Simulation summary

metal-insulator-metal stack of monoclinic (010) ZrO2 with (001) TiN electrodes and an additional oxygen dose of 5.5 × 10¹⁴ atoms/cm², Zr atom (bonded to 6 O at 2.04 to 2.21 Å; bonded to the added O; 3.1 Å into the monoclinic ZrO2(010) from the electrode's outer plane) at interstitial O (4.3 Å into the monoclinic ZrO2(010) from the electrode's outer plane) in a stack / PBEsol ΔSCF on r2SCAN geometries (remark: atoms' shifts narrowly missed their lab check; one small model of the interface; includes a wider rearrangement of the stack; a final state screened by an electron from the metal, up to 1 eV under the poorly screened one; the oxide's binding energies are probably too high) / Zr 3d binding energy relative to gas-phase ZrF4 (solid referenced to the Fermi level, gas to the vacuum level) -9.15 eV